Relaxed structures from a DFT study of Ir at the Σ13 (510)[001] symmetric tilt grain boundary in bcc Mo

They can include metastable forms and reference structures, such as a clean host or a free molecule. Learned potentials proposed many of the starting structures, and made any amorphous part.

A slab (1 Ir and 126 Mo atoms), relaxed in r2SCAN with the first 18 atoms held:
127
Lattice="4.7262 8.0329 0 -4.7262 8.0329 0 0 0 38.15" pbc="T T F"
Mo -0.001 0.581 16.855
Mo -1.576 8.614 16.855
Mo 1.574 8.614 16.855
Mo -0.001 3.778 17.191
Mo -1.576 11.811 17.191
Mo 1.574 11.811 17.191
Mo -3.152 6.834 18.464
Mo -0.001 6.834 18.464
Mo 3.15 6.834 18.464
Mo -3.152 9.975 18.459
Mo -0.001 9.975 18.459
Mo 3.15 9.975 18.459
Mo -0.001 3.777 19.731
Mo -1.576 11.81 19.731
Mo 1.574 11.81 19.731
Mo -0.001 0.579 20.065
Mo -1.576 8.612 20.065
Mo 1.574 8.612 20.065
Mo -1.576 4.217 6.504
Mo 1.575 4.22 6.505
Mo -0.001 12.251 6.504
Mo -1.574 7.398 7.107
Mo 1.575 7.389 7.107
Mo -0.004 15.43 7.107
Mo -0.001 2.527 7.527
Mo -1.576 10.559 7.527
Mo 1.574 10.56 7.526
Mo -3.152 5.578 8.117
Mo -0.001 5.578 8.118
Mo 3.15 5.577 8.118
Mo -3.152 8.632 8.733
Mo -0.001 8.632 8.733
Mo 3.15 8.632 8.733
Mo -1.577 3.69 9.406
Mo 1.574 3.69 9.406
Mo -0.001 11.723 9.406
Mo -1.576 6.794 10.053
Mo 1.574 6.794 10.054
Mo -0.001 14.827 10.053
Mo -0.001 1.839 10.615
Mo -1.576 9.872 10.615
Mo 1.574 9.872 10.616
Mo -0.001 4.946 11.225
Mo -1.576 12.979 11.225
Mo 1.574 12.979 11.225
Mo -3.152 8.028 11.87
Mo -0.001 8.028 11.87
Mo 3.15 8.028 11.87
Mo -1.576 3.087 12.463
Mo 1.574 3.087 12.463
Mo -0.001 11.12 12.463
Mo -1.576 6.18 13.14
Mo 1.574 6.18 13.14
Mo -0.001 14.213 13.14
Mo -0.001 1.227 13.718
Mo -1.576 9.26 13.718
Mo 1.574 9.26 13.718
Mo -0.001 4.349 14.279
Mo -1.576 12.382 14.279
Mo 1.574 12.382 14.279
Mo -3.152 7.412 15.007
Mo -0.001 7.411 15.007
Mo 3.15 7.412 15.007
Mo -3.152 10.495 15.478
Mo -0.001 10.495 15.478
Mo 3.15 10.495 15.478
Mo -1.576 5.632 16.268
Mo 1.574 5.632 16.268
Mo -0.001 13.665 16.269
Mo -1.576 5.63 20.656
Mo 1.574 5.63 20.656
Mo -0.001 13.663 20.66
Mo -3.152 10.499 21.436
Mo -0.001 10.497 21.438
Mo 3.15 10.499 21.436
Mo -3.152 7.413 21.911
Mo -0.001 7.411 21.91
Mo 3.15 7.413 21.911
Mo -0.001 4.351 22.645
Mo -1.577 12.383 22.638
Mo 1.575 12.383 22.638
Mo -0.001 1.228 23.199
Mo -1.577 9.262 23.199
Mo 1.575 9.262 23.199
Mo -1.576 6.185 23.792
Mo 1.574 6.185 23.792
Mo -0.001 14.218 23.8
Mo -1.576 3.099 24.465
Mo 1.574 3.099 24.465
Mo -0.001 11.13 24.463
Mo -3.151 8.034 25.042
Mo -0.001 8.031 25.037
Mo 3.149 8.034 25.042
Mo -0.001 4.951 25.694
Mo -1.576 12.984 25.672
Mo 1.574 12.984 25.672
Mo -0.001 1.857 26.297
Mo -1.576 9.891 26.3
Mo 1.574 9.891 26.3
Mo -1.575 6.8 26.906
Mo 1.573 6.8 26.906
Mo -0.001 14.836 26.912
Mo -0.001 11.739 27.533
Mo -1.587 3.707 27.56
Mo 1.585 3.707 27.56
Mo -3.149 8.663 28.129
Mo -0.001 8.651 28.108
Mo 3.147 8.663 28.129
Mo -3.157 5.559 28.728
Mo 3.155 5.559 28.727
Mo -0.001 5.561 28.771
Mo -0.001 2.462 29.384
Mo -1.565 10.489 29.43
Mo 1.563 10.489 29.43
Mo -1.56 7.423 30.035
Mo 1.558 7.423 30.035
Mo -0.001 15.492 30.015
Mo -0.001 12.45 30.592
Mo -1.65 4.39 30.666
Mo 1.648 4.39 30.666
Mo -3.173 9.219 31.136
Mo -0.001 9.225 31.058
Mo 3.171 9.22 31.136
Mo -0.001 5.999 31.69
Mo -3.141 6.148 31.657
Mo 3.14 6.146 31.657
Ir -0.001 3.056 32.066

A slab (1 Ir and 125 Mo atoms), relaxed in r2SCAN with the first 18 atoms held:
126
Lattice="4.7262 8.0329 0 -4.7262 8.0329 0 0 0 38.15" pbc="T T F"
Mo -0.001 0.581 16.855
Mo -1.576 8.614 16.855
Mo 1.574 8.614 16.855
Mo -0.001 3.778 17.191
Mo -1.576 11.811 17.191
Mo 1.574 11.811 17.191
Mo -3.152 6.834 18.464
Mo -0.001 6.834 18.464
Mo 3.15 6.834 18.464
Mo -3.152 9.975 18.459
Mo -0.001 9.975 18.459
Mo 3.15 9.975 18.459
Mo -0.001 3.777 19.731
Mo -1.576 11.81 19.731
Mo 1.574 11.81 19.731
Mo -0.001 0.579 20.065
Mo -1.576 8.612 20.065
Mo 1.574 8.612 20.065
Mo -1.516 4.195 6.51
Mo -0.063 12.228 6.51
Ir 1.574 4.226 6.641
Mo 1.574 7.289 7.082
Mo -1.584 7.418 7.115
Mo 0.005 15.451 7.115
Mo 1.573 10.552 7.521
Mo -0.052 2.439 7.556
Mo -1.527 10.472 7.556
Mo -3.153 5.545 8.093
Mo -0.037 5.626 8.12
Mo 3.185 5.626 8.12
Mo -3.153 8.628 8.75
Mo 0.014 8.626 8.746
Mo 3.133 8.626 8.746
Mo -1.579 3.683 9.404
Mo 1.574 3.681 9.365
Mo 0 11.716 9.404
Mo -1.585 6.801 10.059
Mo 1.574 6.795 10.054
Mo 0.006 14.834 10.059
Mo -0.001 1.844 10.616
Mo -1.578 9.877 10.616
Mo 1.574 9.872 10.622
Mo 0.002 4.942 11.212
Mo -1.58 12.975 11.212
Mo 1.574 12.981 11.223
Mo -3.152 8.028 11.882
Mo -0.001 8.021 11.875
Mo 3.149 8.021 11.875
Mo -1.578 3.085 12.463
Mo 1.574 3.091 12.451
Mo 0 11.118 12.463
Mo -1.577 6.178 13.14
Mo 1.574 6.18 13.141
Mo -0.001 14.211 13.14
Mo -0.001 1.226 13.72
Mo -1.577 9.259 13.72
Mo 1.574 9.259 13.723
Mo -0.001 4.347 14.278
Mo -1.577 12.38 14.277
Mo 1.574 12.38 14.279
Mo -3.152 7.409 15.012
Mo -0.001 7.409 15.007
Mo 3.15 7.41 15.007
Mo -3.152 10.496 15.475
Mo -0.002 10.495 15.478
Mo 3.15 10.495 15.478
Mo -1.576 5.631 16.267
Mo 1.574 5.631 16.271
Mo -0.001 13.664 16.267
Mo -1.577 5.631 20.657
Mo 1.574 5.63 20.657
Mo -0.001 13.664 20.657
Mo -3.152 10.499 21.437
Mo -0.001 10.5 21.437
Mo 3.15 10.5 21.437
Mo -3.152 7.412 21.91
Mo -0.001 7.412 21.91
Mo 3.15 7.412 21.91
Mo -0.001 4.351 22.64
Mo -1.577 12.384 22.64
Mo 1.574 12.384 22.64
Mo -0.001 1.23 23.199
Mo -1.577 9.262 23.199
Mo 1.574 9.263 23.199
Mo -1.577 6.187 23.797
Mo 1.574 6.187 23.797
Mo -0.001 14.22 23.797
Mo -1.577 3.101 24.465
Mo 1.574 3.101 24.465
Mo -0.001 11.134 24.465
Mo -3.152 8.033 25.034
Mo -0.001 8.033 25.034
Mo 3.149 8.033 25.034
Mo -0.001 4.952 25.68
Mo -1.577 12.985 25.68
Mo 1.574 12.985 25.68
Mo -0.002 1.86 26.3
Mo -1.577 9.893 26.3
Mo 1.574 9.893 26.3
Mo -1.577 6.803 26.915
Mo 1.574 6.803 26.916
Mo -0.002 14.836 26.916
Mo -1.577 3.707 27.545
Mo 1.574 3.707 27.545
Mo -0.002 11.74 27.545
Mo -3.152 8.657 28.105
Mo -0.002 8.657 28.105
Mo 3.149 8.657 28.105
Mo -3.153 5.552 28.746
Mo -0.001 5.552 28.746
Mo 3.149 5.552 28.746
Mo -0.002 2.462 29.432
Mo -1.577 10.495 29.432
Mo 1.574 10.495 29.432
Mo -1.577 7.44 30.032
Mo 1.574 7.44 30.032
Mo -0.002 15.473 30.033
Mo -1.577 4.396 30.626
Mo 1.574 4.396 30.626
Mo -0.002 12.429 30.627
Mo -3.151 9.255 31.053
Mo -0.002 9.252 31.053
Mo 3.148 9.257 31.053
Mo -3.153 6.091 31.65
Mo -0.002 6.092 31.649
Mo 3.149 6.09 31.65

A slab (1 Ir and 125 Mo atoms), relaxed in r2SCAN with the first 18 atoms held:
126
Lattice="4.7262 8.0329 0 -4.7262 8.0329 0 0 0 38.15" pbc="T T F"
Mo -0.001 0.581 16.855
Mo -1.576 8.614 16.855
Mo 1.574 8.614 16.855
Mo -0.001 3.778 17.191
Mo -1.576 11.811 17.191
Mo 1.574 11.811 17.191
Mo -3.152 6.834 18.464
Mo -0.001 6.834 18.464
Mo 3.15 6.834 18.464
Mo -3.152 9.975 18.459
Mo -0.001 9.975 18.459
Mo 3.15 9.975 18.459
Mo -0.001 3.777 19.731
Mo -1.576 11.81 19.731
Mo 1.574 11.81 19.731
Mo -0.001 0.579 20.065
Mo -1.576 8.612 20.065
Mo 1.574 8.612 20.065
Mo -1.576 4.217 6.505
Mo 1.574 4.22 6.505
Mo -0.001 12.251 6.505
Mo -1.575 7.398 7.108
Mo 1.575 7.391 7.107
Mo -0.003 15.429 7.108
Mo -0.001 2.527 7.527
Mo -1.576 10.559 7.527
Mo 1.574 10.56 7.526
Mo -3.152 5.578 8.118
Mo -0.001 5.577 8.119
Mo 3.15 5.577 8.119
Mo -3.152 8.632 8.733
Mo -0.001 8.632 8.733
Mo 3.15 8.632 8.733
Mo -1.577 3.69 9.407
Mo 1.574 3.69 9.407
Mo -0.001 11.723 9.407
Mo -1.576 6.794 10.054
Mo 1.574 6.794 10.054
Mo -0.001 14.827 10.054
Mo -0.001 1.839 10.616
Mo -1.577 9.872 10.616
Mo 1.574 9.872 10.616
Mo -0.001 4.946 11.226
Mo -1.576 12.979 11.226
Mo 1.574 12.979 11.225
Mo -3.152 8.028 11.87
Mo -0.001 8.028 11.87
Mo 3.15 8.028 11.87
Mo -1.577 3.087 12.464
Mo 1.574 3.087 12.464
Mo -0.001 11.12 12.464
Mo -1.576 6.18 13.14
Mo 1.574 6.18 13.14
Mo -0.001 14.213 13.14
Mo -0.001 1.227 13.719
Mo -1.576 9.26 13.719
Mo 1.574 9.26 13.719
Mo -0.001 4.349 14.279
Mo -1.576 12.382 14.279
Mo 1.574 12.382 14.279
Mo -3.152 7.412 15.007
Mo -0.001 7.412 15.007
Mo 3.15 7.412 15.007
Mo -3.152 10.495 15.479
Mo -0.001 10.495 15.478
Mo 3.15 10.495 15.478
Mo -1.577 5.631 16.269
Mo 1.574 5.632 16.269
Mo -0.001 13.665 16.268
Mo -1.576 5.631 20.655
Mo 1.574 5.63 20.655
Mo -0.001 13.664 20.655
Mo -3.152 10.497 21.435
Mo -0.002 10.497 21.437
Mo 3.15 10.497 21.437
Mo -3.152 7.41 21.913
Mo -0.001 7.411 21.909
Mo 3.15 7.411 21.909
Mo -0.001 4.35 22.641
Mo -1.577 12.383 22.641
Mo 1.574 12.38 22.638
Mo -0.001 1.226 23.198
Mo -1.577 9.259 23.198
Mo 1.574 9.26 23.196
Mo -1.578 6.185 23.795
Mo 1.574 6.185 23.795
Mo 0 14.218 23.795
Mo -1.577 3.096 24.461
Mo 1.574 3.097 24.459
Mo -0.001 11.129 24.461
Mo -0.001 8.028 25.035
Mo 3.149 8.028 25.035
Mo -3.152 8.034 25.051
Mo 0 4.945 25.68
Mo -1.578 12.978 25.68
Mo 1.574 12.983 25.674
Mo 0 1.851 26.302
Mo -1.578 9.884 26.302
Mo 1.574 9.888 26.297
Mo -1.577 6.803 26.918
Mo 1.574 6.801 26.922
Mo -0.001 14.836 26.918
Mo -1.591 3.71 27.531
Mo 1.574 3.701 27.54
Mo 0.013 11.743 27.531
Mo -3.152 8.655 28.138
Mo 0.005 8.651 28.117
Mo 3.143 8.651 28.117
Mo -3.152 5.539 28.747
Mo 0.016 5.527 28.736
Mo 3.132 5.527 28.736
Mo -0.051 2.482 29.399
Mo -1.527 10.515 29.399
Mo 1.574 10.468 29.456
Mo -1.537 7.4 30.032
Mo -0.041 15.433 30.032
Mo 1.574 7.419 30.057
Mo 1.574 4.294 30.637
Mo -1.588 4.377 30.606
Mo 0.01 12.41 30.606
Ir -3.152 9.228 30.983
Mo -0.121 9.288 31.067
Mo 3.269 9.288 31.067
Mo 0.006 6.06 31.62
Mo 3.142 6.06 31.62
Mo -3.152 6.241 31.622

A slab (1 Ir and 125 Mo atoms), relaxed in r2SCAN with the first 18 atoms held:
126
Lattice="4.7262 8.0329 0 -4.7262 8.0329 0 0 0 38.15" pbc="T T F"
Mo -0.001 0.581 16.855
Mo -1.576 8.614 16.855
Mo 1.574 8.614 16.855
Mo -0.001 3.778 17.191
Mo -1.576 11.811 17.191
Mo 1.574 11.811 17.191
Mo -3.152 6.834 18.464
Mo -0.001 6.834 18.464
Mo 3.15 6.834 18.464
Mo -3.152 9.975 18.459
Mo -0.001 9.975 18.459
Mo 3.15 9.975 18.459
Mo -0.001 3.777 19.731
Mo -1.576 11.81 19.731
Mo 1.574 11.81 19.731
Mo -0.001 0.579 20.065
Mo -1.576 8.612 20.065
Mo 1.574 8.612 20.065
Mo -1.577 4.218 6.505
Mo 1.574 4.22 6.505
Mo -0.002 12.251 6.505
Mo -1.575 7.397 7.108
Mo 1.574 7.391 7.107
Mo -0.003 15.429 7.108
Mo -0.002 2.526 7.527
Mo -1.577 10.559 7.527
Mo 1.574 10.56 7.526
Mo -3.152 5.577 8.118
Mo -0.001 5.578 8.118
Mo 3.15 5.577 8.119
Mo -3.152 8.632 8.733
Mo -0.002 8.632 8.733
Mo 3.15 8.632 8.733
Mo -1.577 3.69 9.406
Mo 1.574 3.69 9.407
Mo -0.001 11.723 9.406
Mo -1.577 6.793 10.054
Mo 1.574 6.794 10.054
Mo -0.001 14.826 10.054
Mo -0.001 1.839 10.616
Mo -1.577 9.872 10.616
Mo 1.574 9.872 10.616
Mo -0.001 4.946 11.225
Mo -1.577 12.979 11.225
Mo 1.574 12.979 11.225
Mo -3.152 8.028 11.87
Mo -0.001 8.028 11.87
Mo 3.15 8.028 11.87
Mo -1.577 3.087 12.463
Mo 1.574 3.087 12.464
Mo -0.001 11.12 12.463
Mo -1.577 6.18 13.14
Mo 1.574 6.18 13.14
Mo -0.001 14.213 13.14
Mo -0.001 1.227 13.719
Mo -1.577 9.26 13.718
Mo 1.574 9.26 13.718
Mo -0.001 4.349 14.279
Mo -1.577 12.382 14.279
Mo 1.574 12.382 14.279
Mo -3.152 7.412 15.007
Mo -0.001 7.412 15.007
Mo 3.15 7.412 15.007
Mo -3.152 10.495 15.479
Mo -0.001 10.495 15.478
Mo 3.15 10.495 15.478
Mo -1.577 5.631 16.269
Mo 1.574 5.632 16.269
Mo -0.001 13.665 16.269
Mo -1.576 5.63 20.655
Mo 1.575 5.63 20.654
Mo -0.002 13.663 20.656
Mo -3.152 10.499 21.44
Mo -0.001 10.499 21.437
Mo 3.15 10.499 21.437
Mo -3.152 7.411 21.91
Mo -0.001 7.411 21.909
Mo 3.15 7.411 21.91
Mo -0.001 4.351 22.64
Mo -1.577 12.384 22.641
Mo 1.574 12.384 22.638
Mo 0 1.231 23.198
Mo -1.577 9.264 23.198
Mo 1.574 9.262 23.196
Mo -1.576 6.188 23.791
Mo 1.574 6.186 23.791
Mo -0.001 14.221 23.791
Mo -1.576 3.1 24.462
Mo 1.574 3.1 24.475
Mo -0.002 11.133 24.462
Mo -3.152 8.03 25.038
Mo -0.001 8.031 25.034
Mo 3.15 8.031 25.034
Mo -0.001 4.953 25.684
Mo -1.576 12.986 25.684
Mo 1.575 12.981 25.681
Mo 0 1.861 26.301
Mo -1.577 9.894 26.301
Mo 1.575 9.889 26.298
Mo -1.585 6.808 26.905
Mo 1.574 6.797 26.913
Mo 0.008 14.841 26.905
Mo -1.586 3.705 27.537
Mo 0.009 11.738 27.536
Mo 1.574 3.716 27.559
Mo 0.007 8.636 28.098
Mo 3.141 8.636 28.098
Mo -3.152 8.661 28.118
Mo -0.028 5.545 28.741
Mo 3.177 5.545 28.741
Mo -3.152 5.54 28.755
Mo -0.027 2.433 29.419
Mo -1.55 10.467 29.418
Mo 1.575 10.501 29.444
Mo -1.603 7.448 30.048
Mo 1.575 7.418 30.006
Mo 0.024 15.48 30.049
Ir 1.574 4.307 30.537
Mo -1.552 4.401 30.61
Mo -0.024 12.435 30.609
Mo 0.001 9.191 31.052
Mo 3.147 9.197 31.052
Mo -3.15 9.528 31.074
Mo -3.151 6.078 31.649
Mo -0.017 6.205 31.609
Mo 3.163 6.198 31.609
